1. TaCoGe (F-43m): r²SCAN unit-cell edge length a 5.663 Å
2. Hg₅SeTe₄ (Cm, #8), Ag-on-Hg substitution (Ag_Hg) (site 5 of 5), 1 in 15: r²SCAN unit-cell edge length a 7.941 Å, unit-cell parameter b 4.584 Å, unit-cell parameter c 18.84 Å, mean distance between the dopant and its 4 nearest neighbours 2.750 Å, volume change per atom -1.158 %
3. SrTeO3 (P21/c), Bi substituting for Te, 1 in 8: HSE unit-cell edge length a 6.840 Å, unit-cell parameter b 7.234 Å, unit-cell parameter c 8.681 Å, mean distance between the dopant and its 3 nearest neighbours 2.021 Å, volume change per atom 0.374 %
4. RuV₃ (Fm3̄m, #225): r²SCAN unit-cell edge length a 5.945 Å
5. ZnPt₁₄V (P4/mmm, #123), Pd-on-Pt substitution (Pd_Pt) (site 1 of 5), 1 in 28: r²SCAN unit-cell edge length a 5.520 Å, unit-cell parameter c 7.853 Å, mean distance between the dopant and its 12 nearest neighbours 2.793 Å, volume change per atom -0.153 %
6. Cu₃Ag₅ (P4/mmm, #123): r²SCAN unit-cell edge length a 2.870 Å, unit-cell parameter c 14.68 Å
7. Zr4BTe4 (C2/m), Se substituting for Te (4-fold site), 1 in 12: r²SCAN unit-cell edge length a 13.58 Å, unit-cell parameter b 3.814 Å, unit-cell parameter c 9.982 Å, mean distance between the dopant and its 4 nearest neighbours 2.838 Å, volume change per atom -0.833 %
8. SnTi₂Hf₂S₁₀, As-on-S substitution (As_S) (next to 1 Sn and 2 Ti) in a sheet, 1 in 30: r²SCAN unit-cell edge length a 3.551 Å, unit-cell parameter b 31.25 Å, height difference Δz between the highest and lowest atoms 3.449 Å, mean distance between the dopant and its 3 nearest neighbours 2.702 Å, areal strain based on area per atom -0.074 %